Q: What does r2SCAN give for Sr2HfSnO6 (I4/m)?
A: The V/N is 13.5 A^3/atom.